Calculated properties

[PBEsol on r²SCAN geometries] HfC in Fm3̄m, Fe diffusing by the vacancy mechanism, on C's site, paired with a vacancy of C: Fe magnetic moment at the saddle point = 1.02 μB